Mo₃Te₄ in R3̄ by DFT-PBEsol => rigidity modulus 16 GPa, Young's modulus 44 GPa
Ti₂ReB₂ in P4/mbm by DFT-r2SCAN => rigidity modulus 203 GPa, Young's modulus 484 GPa
HoRhZn in Pnma, (210) surface by DFT-r2SCAN => ΔE_H* (r2SCAN) -0.54 eV, ΔE_S* (r2SCAN) -2.181 eV, r2SCAN-calculated ΔΔE_ads(H − S) 1.64 eV
Cs₂CeO₃ in Cmc2₁ by DFT-r2SCAN => volume per atom 24 A^3/atom